With RPBE + transition-state theory with r2SCAN vibrations, we obtain for ReAl6 (space group No. 63) (0.2 at.% Al-rich) (remark: the same calculation in r2SCAN missed its lab check on diffusion in compounds; a lower path may exist) an E_a of the net-transport (non-tracer) diffusivity of Al along a at 300 °C of 1.76 eV, a lg D of Al parallel to a at 100 °C, mass-transport diffusivity rather than tracer diffusivity, D in cm² s⁻¹ of -26.3, a lg D of Al parallel to a at 300 °C, mass-transport diffusivity rather than tracer diffusivity, D in cm² s⁻¹ of -18.1 and a lg D of Al parallel to a at 400 °C, mass-transport diffusivity rather than tracer diffusivity, D in cm² s⁻¹ of -15.8.